Calculated properties

With HSE06+BSE, we obtain for C6H10N4O (P-1) a binding energy of the first direct exciton of 3.010 eV and an E_opt (first bright exciton) of 3.584 eV. Calculations on CH7Ga3O (P-1) (-3.6% biaxial strain in the (010) plane) with HSE06+BSE yield a binding energy of the first direct exciton of 1.083 eV, an E_opt (first bright exciton) of 2.640 eV and a 589 nm refractive index with excitonic contributions included of 2.246.